Calculated properties

At the optB86b-vdW level, Rb3CoH6 (space group Fm-3m) shows a strong-absorption onset (α = 10 μm⁻¹) of 3.841 eV, a reflectance (589 nm) of 12.41 %, a refractive index at a wavelength of 589 nm of 2.088, an extinction coefficient k at 589 nm of 0.001, a refractive index at a wavelength of 193 nm of 1.440 and an extinction coefficient k at 193 nm of 0.844.
According to MGGAC, Ba<sub>2</sub>PtFeZn<sub>6</sub> (space group Fm-3m, no. 225) (at 2 GPa) has an average DOS within approximately ±0.2 eV of the Fermi level of 0.472 states/eV per atom.
At the r2SCAN+D3(BJ) level, WTi2S2Se4 (space group P3m1) (-2% biaxial strain in the (0001) plane) shows a unit-cell parameter a of 3.287 angstrom, a lattice constant c of 19.67 angstrom, a calculated density of 5.950 g/cc, an average nearest-neighbor distance of 2.488 angstrom, a minimum distance from W to its nearest neighbors of 2.433 angstrom and a d<sub>max</sub> from W to its first coordination shell of 2.434 angstrom.
According to PET-OMat-S+D3(BJ) (machine-learned potential), TiPtPb (space group F-43m, no. 216) has a cell volume per atom of 20.5 Å³ per atom.
According to HSE06, Cd<sub>2</sub>GeSe<sub>4</sub> (space group Aem2, no. 39) has a calculated E<sub>g</sub> of 0.55 eV.
At the PBEsol level, Si<sub>5</sub>Se<sub>7</sub> (space group C2/m, no. 12) shows a calculated density of 4.677 g/cc, an average nearest-neighbor distance of 2.488 angstrom, a unit-cell parameter a of 12.22 angstrom, a unit-cell parameter b of 3.598 angstrom, a lattice constant c of 11.53 angstrom and a β (conventional cell) of 103.7 °.
According to MACE-MPA-0 (machine-learned potential), cubic cesium cadmium chloride has a lowest zone-center optical phonon frequency (negative if imaginary) of 46.17 1/cm.
According to MACE-MPA-0 (machine-learned potential), ZrRuCoGa (space group P42/mmc) has a cell volume per atom of 14.8 Å³ per atom.
According to r2SCAN, AlB<sub>2</sub>P<sub>2</sub>Sb (space group P3m1, no. 156) has a harmonic mean of the directional hole effective masses of 0.277 m0.
According to LDA, Fe<sub>2</sub>P<sub>2</sub>O<sub>7</sub> (ferrous pyrophosphate) (space group C2/m, no. 12) (+1% uniaxial strain parallel to [010]) (remark: doubtful: this method may have relaxed the cell to another structure than the given one) has a calculated E<sub>g</sub> of 0.00 eV.
At the r2SCANh level, Sc<sub>2</sub>LiAgS<sub>4</sub> (space group Ima2, no. 46) shows a calculated E<sub>g</sub> of 1.74 eV.
According to r2SCAN, Ag<sub>3</sub>PS<sub>4</sub> (silver thiophosphate) (space group Pmn2<sub>1</sub>, no. 31) (-3.6% [010] uniaxial strain, lateral dimensions fixed) has an average nearest-neighbor distance of 2.210 angstrom, a minimum distance from S to its nearest neighbors of 2.033 angstrom and a d<sub>max</sub> from S to its first coordination shell of 2.054 angstrom.